{"formula": "HCl + Ge(OH)2(OGeH3)2 → GeH3(OH) + GeCl(OH)2(OGeH3) (in water)", "case": "undissociated solutes at 1 mol L⁻¹ in pure water, no explicit solvent molecules", "xc": "r2SCAN-D4/SMD//B3LYP-D4", "remark": "checked against only a few measurements", "change in Gibbs energy on reaction at 25 °C [kJ/mol]": -33.2}
{"formula": "reaction of [In(OH)3(NH2)]⁻ with H2O2 in water to give [In(OH)3(OOH)]⁻ and NH3", "case": "undissociated solutes at 1 mol L⁻¹ in pure water, no explicit solvent molecules", "xc": "r2SCAN-D4/SMD//B3LYP-D4", "remark": "checked against only a few measurements", "change in Gibbs energy on reaction at 25 °C [kJ/mol]": -49.4}
{"formula": "aqueous process that converts H2O2 + Al(OH)2(OAlF(OH)(H2O))(H2O) to AlF(OH)(OOH)(H2O) + Al(OH)3(H2O)", "case": "undissociated solutes at 1 mol L⁻¹ in pure water, no explicit solvent molecules", "xc": "PBE0-D3(BJ)/SMD//B3LYP-D4", "remark": "checked against only a few measurements", "change in Gibbs energy on reaction at 25 °C [kJ/mol]": 61.0}
{"formula": "the aqueous reaction H2O2 + S(GeH3)(GeH2OH) → H2O + S(GeH3)(OGeH2OH)", "case": "undissociated molecules at 1 mol/L in pure water, no explicit solvent", "xc": "PBE0-D3(BJ)/SMD//B3LYP-D4", "remark": "checked against only a few measurements", "change in Gibbs energy on reaction at 25 °C [kJ/mol]": -164.3}
{"formula": "aqueous reaction HOOCCOOH + Zn(OH)(OSn(OH)3)(H2O)2 → Sn(OH)3(OC(O)(C(O)(OH))) + Zn(OH)2(H2O)2", "case": "undissociated solutes at 1 mol L⁻¹ in pure water, no explicit solvent molecules", "xc": "DLPNO-CCSD(T)/CBS//B3LYP-D4 plus ωB97M-V/SMD solvation", "remark": "checked against only a few measurements", "change in Gibbs energy on reaction at 25 °C [kJ/mol]": -1.9}
{"formula": "CH3C(O)OOH + Si(OH)(NH2)(SiH3)2 → CH3COOH + Si(OH)(NH2)(SiH3)(OSiH3) (in water)", "case": "undissociated solutes at 1 mol L⁻¹ in pure water, no explicit solvent molecules", "xc": "DLPNO-CCSD(T)/CBS//B3LYP-D4 plus ωB97M-V/SMD solvation", "remark": "checked against only a few measurements", "change in Gibbs energy on reaction at 25 °C [kJ/mol]": -549.8}
{"formula": "H2O2 + GeHF2(GeH3) → H2O + GeF2(OH)(GeH3) (in water)", "case": "undissociated solutes at 1 mol L⁻¹ in pure water, no explicit solvent molecules", "xc": "ωB97M-V/SMD//B3LYP-D4", "remark": "checked against only a few measurements", "change in Gibbs energy on reaction at 25 °C [kJ/mol]": -386.0, "Eel(products) − Eel(reactants) [kJ/mol]": -400.5}
{"formula": "the aqueous reaction H2O + Si(OH)(GeH3)(SiH3)2 → Si(OH)2(GeH3)(SiH3) + SiH4", "case": "undissociated molecules at 1 mol/L in pure water, no explicit solvent", "xc": "LC-ωPBE-D3(BJ)/SMD//B3LYP-D4", "remark": "checked against only a few measurements", "change in Gibbs energy on reaction at 25 °C [kJ/mol]": -86.8}
{"formula": "formation of TiBr(OH)3 and Ti(OH)4 from HBr and Ti(OH)3(OTi(OH)3) in an aqueous medium", "case": "undissociated solutes at 1 mol L⁻¹ in pure water, no explicit solvent molecules", "xc": "LC-ωPBE-D3(BJ)/SMD//B3LYP-D4", "remark": "checked against only a few measurements", "change in Gibbs energy on reaction at 25 °C [kJ/mol]": -22.6}
{"formula": "the aqueous reaction H2O2 + H14Si9 (SMILES [SiH2]1[SiH]2[SiH2][SiH]3[SiH2][SiH]1[SiH2][SiH]3[SiH2]2) → H2O + H14OSi9 (SMILES O[Si]12[SiH2][SiH]3[SiH2][SiH]([SiH2][SiH]1[SiH2]3)[SiH2]2)", "case": "undissociated molecules at 1 mol/L in pure water, no explicit solvent", "xc": "DLPNO-CCSD(T)/CBS//B3LYP-D4 plus ωB97M-V/SMD solvation", "remark": "checked against only a few measurements", "change in Gibbs energy on reaction at 25 °C [kJ/mol]": -404.3}
{"formula": "H3PO4 + SiH3(NHSiH3) → SiH3(NH2) + P(O)(OH)2(OSiH3) (in water)", "case": "undissociated solutes at 1 mol L⁻¹ in pure water, no explicit solvent molecules", "xc": "PBE0-D3(BJ)/SMD//B3LYP-D4", "remark": "checked against only a few measurements", "change in Gibbs energy on reaction at 25 °C [kJ/mol]": -24.1}
{"formula": "the aqueous reaction H2O + Zr(OH)3(OSi(OH)3) → Si(OH)4 + Zr(OH)4", "case": "undissociated molecules at 1 mol/L in pure water, no explicit solvent", "xc": "r2SCAN-D4/SMD//B3LYP-D4", "remark": "checked against only a few measurements", "change in Gibbs energy on reaction at 25 °C [kJ/mol]": 11.0}
{"formula": "aqueous reaction that forms 2 mol of Sn(OH)3(CH3) from 1 mol each of H2O and Sn(OH)2(CH3)(OSn(OH)2(CH3))", "case": "undissociated solutes at 1 mol L⁻¹ in pure water, no explicit solvent molecules", "xc": "ωB97M-V/C-PCM//B3LYP-D4", "remark": "checked against only a few measurements", "change in Gibbs energy on reaction at 25 °C [kJ/mol]": -7.2}
{"formula": "the aqueous reaction H2O + H4O7Si4 (SMILES O[Si]12O[SiH]3O[SiH](O[SiH](O3)O1)O2) → H6O8Si4 (SMILES O[SiH]1O[SiH]2O[SiH](O1)O[Si](O)(O)O2)", "case": "undissociated molecules at 1 mol/L in pure water, no explicit solvent", "xc": "LC-ωPBE-D3(BJ)/SMD//B3LYP-D4", "remark": "checked against only a few measurements", "change in Gibbs energy on reaction at 25 °C [kJ/mol]": -43.7}
{"formula": "the aqueous reaction NH2OH + SiH(SiH3)3 → Si(ONH2)(SiH3)3 + H2", "case": "undissociated molecules at 1 mol/L in pure water, no explicit solvent", "xc": "ωB97M-V/C-PCM//B3LYP-D4", "remark": "checked against only a few measurements", "change in Gibbs energy on reaction at 25 °C [kJ/mol]": -35.1}
{"formula": "aqueous process that converts H2O2 + Ga(OH)2(OGa(OH)2(H2O))(H2O) to Ga(OH)2(OOH)(H2O) + Ga(OH)3(H2O)", "case": "undissociated solutes at 1 mol L⁻¹ in pure water, no explicit solvent molecules", "xc": "PBE0-D3(BJ)/SMD//B3LYP-D4", "remark": "checked against only a few measurements", "change in Gibbs energy on reaction at 25 °C [kJ/mol]": 55.0}